formula	case	theory	remark	C_Q(¹⁷O) [MHz]
amorphous Ga-Zn-O with Ga:Zn = 1:2	O atom (bonded to 1 Ga and 3 Zn; 3.34 Å from the defect) at an O vacancy holding one H (charge -1; as H on metal; the missing O was bonded to 1 Ga and 3 Zn; nearest metals Ga at 1.7 Å, Zn at 1.9 Å, Zn at 2.1 Å, Zn at 2.3 Å and Ga at 3.5 Å)	LAK on r2SCAN geometries	such values missed their lab check; a learned potential made the glass; metals trap two of the electrons, and in HSE06 such forms are almost never as stable as charge +1	-2.63